Computed values

## GaSb/InₓAl₁₋ₓAs (x = 0.5) heterostructure, (001) orientation, at the in-plane lattice constant of In₀.₅₅Ga₀.₄₅As
HSE06+SOC results
CBO (In₀.₅Al₀.₅As − GaSb): -0.370 eV
VBO (GaSb − In₀.₅Al₀.₅As): 1.13 eV
calculated energy gap of GaSb: 0.650 eV
calculated energy gap of In₀.₅Al₀.₅As: 1.41 eV

## RuZr₃ (P4/mmm), (102) surface plane
DFT (r2SCAN) results
vacuum work function: 4.08 eV

## η-carbide-type Co₂OTi₄
DFT (r2SCAN) results
rigidity modulus: 94 GPa
Young's modulus (Y): 242 GPa

## TiN(100)–monolayer TiS₃ interface
r2SCAN+rVV10 with HSE06 band edges results
remark: this method failed a lab check: a barrier's change between two contacts, against spectra
Schottky barrier to the conduction band: 0.0632 eV
Schottky barrier to the valence band: 1.05 eV